Compound	Symmetry	System	Method	Remark	Result
AuLa4SeS2	P2/m	-	r²SCAN+rVV10	-	electrons per atom (filled shells, Se 4p) 4.4; band centre from the Fermi level (filled shells, Se 4p) -4.02 eV; electrons per atom (filled shells, S 3p) 4.5; band centre from the Fermi level (filled shells, S 3p) -4.47 eV
Ta2Ba3Se9	P21/c	-	r²SCAN+rVV10	-	formation energy -1.51 eV/atom
Ag5KF8	P1	-	r2SCAN	-	electron density of states mass 11 m_e; effective density of conduction states at 300 K 9e+20 per cm³; distance to the next conduction band of its spin 0.06 eV; hole mass 3.6 m_e; hole density of states mass 4.8 m_e; effective density of valence states at 300 K 2.7e+20 per cm³
ThCaK2Se4	P2/m	-	r²SCAN+rVV10	-	nearest neighbours (Th–Se) 2.88 Å; nearest neighbours (Ca–Se) 2.98 Å; nearest neighbours (K–Se) 3.25 Å
Ga2Zn6Y	P4/mmm	-	r2SCAN	-	resistivity times mean free path along worst axis 15.8 ×10⁻¹⁶ Ω m²
GaAu4Ge	P2/m	-	r2SCAN	-	colour CIELAB (L*) 88; colour CIELAB (a*) 0.00; colour CIELAB (b*) 3; colour CIELAB (C*) 3
C14H9ClN2	P21	-	r²SCAN+rVV10	-	elastic constant (C46) 4.1 GPa
Ti2Cu2La2Ba2O11	P4/mmm	-	r2SCAN	-	hole mass (in the ab plane) 0.40 m_e
Sn2Ga2S5	Pna21	-	r2SCAN	-	electrons per atom (filled shells, S 3p) 4.6; band centre from the valence band top (filled shells, S 3p) -2.83 eV
SnGa2Au3	Pmma	-	r2SCAN	-	plasma frequency 5.82 eV; rms Fermi velocity 8.96 ×10⁵ m/s; resistivity times mean free path 13.8 ×10⁻¹⁶ Ω m²; lowest plasma frequency 4.46 eV; highest plasma frequency 6.97 eV; resistivity times mean free path along best axis 10.2 ×10⁻¹⁶ Ω m²
Nb12Sn3Sb	Pmmm	-	r2SCAN	-	field gradient Vzz (Sb) 0.03 ×10²¹ V/m²
Rh3Ba	R-3m	-	r2SCAN	-	reflectance (450 nm) 57 %; reflectance (550 nm) 61 %; reflectance (633 nm) 61 %; reflectance (650 nm) 62 %
Sc3AsP2	Pnma	-	r2SCAN	-	width of hyperbolic range 0.00 eV; mean interband ε2 from 800 to 2500 nm 7.8
Sn3Ir2RuMg3	P-62m	-	r2SCAN	-	interband ε2 (3 eV) 8.1; interband ε2 (5 eV) 9.4
RuTl2Br2F4	P-1	-	r2SCAN	-	calculated band gap 0.47 eV
Fr2AuAsCl6	Fm-3m	197Au Mössbauer spectrum	r²SCAN+rVV10	-	quadrupole splitting (Au) 0.00 mm/s
Ba2CuSb3	Fmmm	-	r²SCAN+rVV10	-	mean Bader basin volume (Ba) 29.2 Å³; mean Bader basin volume (Cu) 21.1 Å³; mean Bader basin volume (Sb) 38.9 Å³
PdCaSr3	C2/m	-	r2SCAN	-	interband ε2 (0.5 eV) 70; interband ε2 (0.75 eV) 38; interband ε2 (1 eV) 29; interband ε2 (1.25 eV) 20; interband ε2 (1.5 eV) 13; interband ε2 (2 eV) 5.3
C10H9NO5S	P-1	-	r²SCAN+rVV10	-	nearest neighbours (C–H) 1.08 Å; nearest neighbours (C–O) 1.20 Å; nearest neighbours (C–C) 1.38 Å; nearest neighbours (C–N) 1.39 Å; nearest neighbours (O–S) 1.44 Å
RhNi2V	Pmmn	-	r2SCAN	-	mean Bader charge (V) 1.21 e; mean Bader charge (Ni) -0.26 e; mean Bader charge (Rh) -0.70 e
Zn2PdSc8	C2/m	-	r2SCAN	-	mean Bader charge (Sc) 1.13 e; mean Bader charge (Pd) -3.44 e; mean Bader charge (Zn) -2.79 e
WScC2	R-3m	-	r2SCAN	-	interband ε2 (3 eV) 12; interband ε2 (5 eV) 11
Pd3Ag3LiO8	C2/m	-	r2SCAN	-	volume 13.0 Å³/atom
FeBaF5	P21/c	-	r²SCAN+U	-	mean Bader charge (Ba) 1.76 e; mean Bader charge (Fe) 2.13 e; mean Bader charge (F) -0.78 e
Rb(NH3)2Br	C2/c	-	r²SCAN+rVV10	-	electrons per atom (filled shells, Rb 4p) 6.0; band centre from the valence band top (filled shells, Rb 4p) -9.09 eV; electrons per atom (filled shells, N 2p) 4.4; band centre from the valence band top (filled shells, N 2p) -3.84 eV; electrons per atom (filled shells, H 1s) 0.5; band centre from the valence band top (filled shells, H 1s) -5.67 eV
ordered RuI2.5Cl0.5	Amm2	-	r²SCAN+rVV10	-	interband ε2 (3 eV) 6.7; interband ε2 (5 eV) 3.4
Ni8SiB2	C2/m	-	r2SCAN	metallic, and in good metals electrons carry most of the heat	bulk over shear modulus 4.77; longitudinal sound speed 6.15 km/s; transverse sound speed 2.49 km/s; mean sound speed 2.82 km/s; Debye temperature 393 K; minimum lattice thermal conductivity 1.4 W/(m K)
MnHCO3	P21/c	-	r²SCAN+U+rVV10	-	distance to the next valence band of its spin 0.00 eV
GdLiP2S6	P-1	-	r2SCAN	-	nearest neighbours (P–S) 1.99 Å; nearest neighbours (Li–S) 2.52 Å; nearest neighbours (Gd–S) 2.78 Å
PuCd2MgO6	R3	-	r²SCAN+U	-	volume 12.7 Å³/atom
Al2K3H9	P63/mmc	-	r2SCAN	-	mean Bader charge (K) 0.83 e; mean Bader charge (Al) 2.35 e; mean Bader charge (H) -0.80 e
SnCrZnSe4	Imma	-	r2SCAN	-	states at the Fermi level per eV per atom of its element (Zn 3d) 0.005; states at the Fermi level per eV per atom of its element (Cr 3d) 0.90; states at the Fermi level per eV per atom of its element (Sn 5s) 0.37; states at the Fermi level per eV per atom of its element (Sn 5p) 0.050; states at the Fermi level per eV per atom of its element (Se 4p) 0.25